Calculated properties

r2SCAN meta-GGA predicts that CuAgCdSiS2Te2 in C2, no. 5 (remark: without LO-TO splitting) has an ω_max(Γ) of 449 cm^-1. vdW-DF-cx predicts that TaW3N4 in Amm2, no. 38 (remark: doubtful: it includes the strain energy of another functional's geometry) has a formation energy of -0.77 eV per atom. PET-MAD-S 1.6 (machine-learned potential) predicts that HfReSn2S8 in C2/m, no. 12 has a bulk modulus B_0 of 40 GPa. DFT-LDA predicts that YMgPd6 in P4/mmm, no. 123 has a volume per atom of 15.4 Å^3/atom.